Formula; System; Method; Remark; Result
monoclinic gallium oxide; Sn-for-Ga substitution (Sn(Ga)), octahedrally coordinated Ga site, q = +1, defect density 1e20 cm⁻³, without phonon-carrier scattering, orientation-averaged; HSE06 (partly with r2SCAN force constants) + T-matrix and Boltzmann transport; the same calculation in r2SCAN missed its lab check on dopants that give free carriers; phonon thermal conductivity at 300 K with the defect's mass mismatch but unchanged force constants 15.6 W/(m K)
aqueous cleavage of the Si-O bond of Si((CH2)3NH2)(OH)2-OSiH3 (a cluster model of a low-k film or a silane's monolayer) by HF2⁻; with 3 extra explicit water molecules and 1 M etchant, via an associative route; PBE0-D3(BJ)/SMD//B3LYP-D4; this method missed its lab check; "ΔG_RC relative to isolated reactants (T = 25 °C) -4.3 kJ/mol; free energy of the Si–F bond-forming transition state TS1 relative to the isolated reactants at 25 °C 37.8 kJ/mol; relative Gibbs energy of the intermediate adduct (25 °C, separated reactants taken as zero) 24.2 kJ/mol; Gibbs free energy change ΔG on going from the separated reactants to the second TS (Si–O scission) at 25 °C 47.9 kJ/mol; Gibbs free energy of the product complex relative to the separated reactants at 25 °C 7.4 kJ/mol"